Crystal	Space group	Case	Functional	Total spin magnetic moment of the cell [Bohr magnetons]	Largest single-site spin moment (m_max) [Bohr magnetons]
HfSnGe2O8	#82	aluminum at the germanium position (site 1 of 2), 1 out of 8	r2SCAN meta-GGA	1	0.105